Computed values

crystal, symmetry, theory, DOS near EF (about ±0.4 eV) [states/eV per atom]
WMo3C4, Pmn21, HSE, 0.148
orthorhombic Mg₅Sc₃, #65, LDA, 0.848
monoclinic TaCrGa, #12, HSE, 0.387
BaPtAl6, P4/mmm, LDA, 0.312